## zinc orthostannate in P4$_1$22, No. 91, interstitial Au atom (Au$_\text{i}$)
DD-RSH-CAM results
remark: the guest may have taken a host atom's site; this charge state isn't settled
distance from the Au atom to its nearest neighbour, O (charge +5): 1.95 Å
distance from the Au atom to its nearest neighbour, O (charge +4): 1.97 Å
distance from the Au atom to its nearest neighbour, O (charge +3): 1.98 Å